When an O vacancy in amorphous In-Ga-Zn oxide (In:Ga:Zn = 5:1:6) (162-atom sample no. 2) is calculated with HSE06 (relaxed in HSE06) + transition-state theory with r2SCAN prefactors (remark: a learned potential made the glass; not checked against measurements; corrected for the glass's own relaxation), the log10 D_eff [cm²/s] (T = 200 °C, EF = CBM, trapping at q = 0) is -15.8 and the log10 D_eff [cm²/s] (T = 300 °C, EF = CBM, trapping at q = 0) is -13.1.